Simulation summary

Within r²SCAN, Pb substituting for Bi in RhPdBi4 in P4/mmm (1 in 16) is found to have an energy of substitution of 0.2 eV.
Na substituting for Ca (next to 3 Ag, 6 P and 3 Zn) in Ca3Ag2Zn2P4 in P-3m1 (1 in 9) was studied in BEEF-vdW, where its energy of substitution equals 1.4 eV.
Se substituting for Te in cinnabar CdTe in P3121 (1 in 12) was studied in HSE (remark: doubtful: it includes the strain energy of another functional's geometry), where its energy of substitution equals -0.2 eV.
Within r2SCAN+rVV10, the Mg_{Au} defect in KAuSe in Cmcm (1 in 8) (remark: doubtful: a missing or small moment may come from starting with too little spin, or none) is found to have an energy of substitution of -0.1 eV.
Within SevenNet-l3i5 (machine-learned potential), the Si_{Ga} defect in Nb3GaC2 in P6_3/mmc (1 in 8) is found to have an energy of substitution of 0.2 eV.
Within r²SCAN, the Cl_{S} defect (site 4 of 7) in SnGa4S7 in Pc (1 in 14) is found to have an energy of substitution of 1.5 eV.
The Te_{S} defect in LiYbS2 in R-3m (1 in 14) was studied in mBEEF (remark: doubtful: it includes the strain energy of another functional's geometry), where its energy of substitution equals 1.9 eV.
Within r²SCAN, the Ni_{Pt} defect in Ra2ScPtO6 in Fm-3m (1 in 4) (remark: doubtful: the cells may be in different spin or electronic states, so their differences needn't come from the stated change) is found to have an energy of substitution of 0.7 eV.
The Sn_{Zn} defect in ZnTe in P6_422 (1 in 12) was studied in r²SCAN, where its energy of substitution equals 1.2 eV.
Within r²SCAN, the Cd_{Ag} defect in K2AgSb in Cmcm (1 in 8) (remark: doubtful) is found to have an energy of substitution of 0.7 eV.
Within LDA, the S_{B} defect in MoAlB4 in Immm (1 in 16) (remark: doubtful: it includes the strain energy of another functional's geometry) is found to have an energy of substitution of 3.5 eV.
Within r²SCAN, the La_{Nb} defect in ferroelectric LiNbO3 in R3c (1 in 8) is found to have an energy of substitution of 4.6 eV.
As substituting for Sb in Y4SiSb2 in I-42d (1 in 8) was studied in HSE, where its energy of substitution equals -0.5 eV.
Within WC, the Fe_{Pt} defect in orthorhombic PtSi (1 in 16) (remark: doubtful: it includes the strain energy of another functional's geometry) is found to have an energy of substitution of 0.2 eV.
Within BLYP, Ti substituting for W in Bi2WO6 in Aea2 (1 in 4) (remark: doubtful: it includes the strain energy of another functional's geometry) is found to have an energy of substitution of 1.7 eV.
The Sn_{Al} defect in Y3AlN in Pm-3m (1 in 8) was studied in LDA (remark: doubtful: it includes the strain energy of another functional's geometry), where its energy of substitution equals -1.1 eV.
The Pt_{Si} defect in SiO2 in P6_322 (1 in 12) was studied in r2SCAN+D3(BJ)-ATM, where its energy of substitution equals 11.8 eV.
The Zn_{Ga} defect (site 2 of 2) in ordered Ga0.375Al0.625P in Amm2 (1 in 6) was studied in PBEsol+D3(BJ) (remark: doubtful: it includes the strain energy of another functional's geometry), where its energy of substitution equals 1.1 eV.
Within vdW-DF-cx, the Mg_{Al} defect in AgAlSSe in I2_12_12_1 (1 in 8) (remark: doubtful: it includes the strain energy of another functional's geometry) is found to have an energy of substitution of 0.6 eV.
Co substituting for Li (site 3 of 3) in beta-Li3TaO4 in C2/c (1 in 12) was studied in r²SCAN, where its energy of substitution equals 3.4 eV.
Within N12, the As_{S} defect in CsLiFeS2 in Cmme (1 in 12) (remark: doubtful: it includes the strain energy of another functional's geometry) is found to have an energy of substitution of 1.9 eV.
Within GGA-PBEsol, the In_{Zn} defect in Sr2ZnNSb in P2_1/m (1 in 8) is found to have an energy of substitution of 1.2 eV.
Al substituting for Co (next to 8 Ga) in Co3ZnGa2 in P4/mmm (1 in 12) was studied in GGA-PBEsol, where its energy of substitution equals 1.3 eV.
S substituting for Se (site 3 of 3) in Cu3PSe4 in Pmn21 (1 in 16) was studied in r2SCAN+D4, where its energy of substitution equals -0.4 eV.
The Ti_{Mo} defect in Chevrel-phase SrMo6Se8 (1 in 12) was studied in HSE (remark: doubtful: it includes the strain energy of another functional's geometry), where its energy of substitution equals -1.5 eV.
Within r2SCAN+SOC, the Bi_{Te} defect (next to 6 Sn) in Sn4Ge2S3Te3 in Pm (1 in 6) is found to have an energy of substitution of 1.0 eV.
The Ge_{P} defect (site 3 of 3) in Ga4Al3P7 in R3 (1 in 21) was studied in vdW-DF2, where its energy of substitution equals 1.6 eV.
Within SG4, the Si_{As} defect (site 3 of 5) in In4Ga2PAs5 in Pmm2 (1 in 10) (remark: doubtful: it includes the strain energy of another functional's geometry) is found to have an energy of substitution of 1.3 eV.
The Au_{Ta} defect in fergusonite LuTaO4 in C2/c (1 in 4) was studied in PET-OMat-S (machine-learned potential), where its energy of substitution equals 11.8 eV.
Within PET-OMAD-S (machine-learned potential), the In_{Pd} defect (site 3 of 3) in La2Pd4GaAs3 in C222 (1 in 12) is found to have an energy of substitution of 1.6 eV.
Within HSE, Mn substituting for Ta in Ba4Ta2O9 in P63/m (1 in 4) is found to have an energy of substitution of 7.3 eV.
Within MACE-MPA-0 (machine-learned potential), the Cs_{Ba} defect (14-fold site) in Ba3Ag2 in R-3 (1 in 18) is found to have an energy of substitution of 0.8 eV.